First-principles data

Task: estimate the rev-vdW-DF2 result for the reaction TiCl4* → TiCl3* + Cl* on Al-terminated γ-TiAl(110) precovered with 17.5 Al per nm² (1.37 nm² cell) (remark: DFT didn't follow the whole path).
Answer: transition-state Ti–Cl bond length for the bond being broken 2.41 angstrom, ν‡ (magnitude of the imaginary frequency, fixed slab) 32 cm-1, Bader charge on the adsorbate in the transition state (net) -1.13 e and ZPE correction to the forward barrier -0.01 eV